Simulation summary

SbB3O6 (C2) (at 300 K) was studied in r²SCAN, where its phonon thermal conductivity equals 6.4 W/(m·K), its κ_lat without phonon-isotope scattering equals 6.5 W/(m·K), its lattice contribution to the thermal conductivity with 100 nm grains equals 4.6 W/(m·K), its lattice thermal diffusivity equals 3.1 mm²/s and its anharmonic phonon linewidth as a percentage of phonon frequency (weighted by heat capacity) equals 1.8.

YTa2CrC4 (Cmcm) was studied in r²SCAN, where its maximum magnon velocity equals 89 km s⁻¹.

Within r²SCAN + SOC, TiVZn (P2_1/m) is found to have a μ_orb of Ti (spins ∥ [1 0 −3]) of -0.008 μ_B and a μ_orb of V (spins ∥ [1 0 −3]) of -0.015 μ_B.

Within r²SCAN + SOC, Fe4Pt5 (I4/mmm) is found to have a magneto-crystalline anisotropy energy density K_MCA of -0.85 MJ/m³ and an E_MAE of -0.17 meV per magnetic atom.

The 197Au Mössbauer spectrum of LiSr3AuO6 (R-3c) was studied in r²SCAN, where its quadrupole splitting (QS) at the Au site equals -0.14 mm/s, its principal component of the electric field gradient at the gold site equals -1.32 ×10²¹ V/m² and its asymmetry parameter of the electric field gradient at Au equals 0.00.

Within r²SCAN, LaIrF7 (P2_1/c) is found to have a magnitude of the spin contribution to the iridium magnetic moment in the presence of SOC of 0.05 μ_B.

Within r²SCAN, TaIr3In2 (P4/mmm) is found to have a principal component of the electric field gradient at the tantalum site of 3.17 ×10²¹ V/m², an absolute value of eQV_zz/h at the tantalum nucleus of 243 MHz and a highest-frequency Ta NQR line of 52.0 MHz.

Within r²SCAN, MgNb2Se4 (C2/m) is found to have a total magnetic moment per atom of 0.00 μ_B/atom.